Calculated properties

## amorphous phase of SrTiO₃, reaction Ti-O + HF → Ti-F + H-O of one molecule with one Ti-O bond, at one 1.8 Å bond picked as typical, with the attacked Ti bonded to 4 O, and the leaving O to 1 Ti and 4 Sr at angles of 83°, 86°, 106° and 120° to the bond, in the product
r²SCAN+rVV10 results
remark: a learned potential made the glass; other bonds change too; the molecule falls apart with no barrier; the attacked bond doesn't fully break
separation between the Ti under attack and the departing O: 2.02 Å
interatomic distance from the attacked Ti center to the F of the reacting molecule: 2.03 Å
F(molecule)–H(transferred) distance: 3.49 Å
distance d(O–H) between the leaving and transferred atoms: 0.98 Å